{"compound": "C15 TiCo2", "space_group": "Fd-3m", "method": "LDA", "DOS within ~0.4 eV of EF [states/eV per atom]": 1.399}
{"compound": "D022 VAl3", "space_group": "I4/mmm", "system": "Pd substituting for Al (site 1 of 2), 1 in 27", "method": "LDA", "DOS within ~0.4 eV of EF [states/eV per atom]": 0.466}
{"compound": "Ru2RhCoAl4", "space_group": "R-3m", "method": "PBEsol", "DOS within ~0.4 eV of EF [states/eV per atom]": 0.552}
{"compound": "orthorhombic Ni-Cu-Au compound Ni5Cu2Au2", "space_group": "Immm", "method": "WC", "DOS within ~0.4 eV of EF [states/eV per atom]": 1.381, "spin polarization near the Fermi level [%]": -42.89, "maximum site-projected spin moment [Bohr magnetons]": 0.399}
{"compound": "tetragonal Ti-Ag compound Ti3Ag4", "space_group": "I4/mmm", "method": "PBEsol", "DOS within ~0.4 eV of EF [states/eV per atom]": 0.662, "spin polarization near the Fermi level [%]": 6.99, "maximum site-projected spin moment [Bohr magnetons]": 0.450}
{"compound": "orthorhombic tin telluride SnTe", "space_group": "Pnma", "system": "selenium on the tellurium site, 12.5% Se doping", "method": "rVV10", "DOS within ~0.4 eV of EF [states/eV per atom]": 0.073}
{"compound": "monoclinic Hf-Cr-Al compound HfCr2Al5", "space_group": "C2/m", "system": "neutral hafnium-on-aluminum antisite (next to 8 Al and 4 Hf), 32-site supercell", "method": "PBEsol", "DOS within ~0.4 eV of EF [states/eV per atom]": 0.676}
{"compound": "orthorhombic Hf-Cu-Ga-Al compound HfCuGaAl", "space_group": "Pmmm", "system": "gold on the gallium site, 1 out of 8", "method": "HISS", "DOS within ~0.4 eV of EF [states/eV per atom]": 0.282}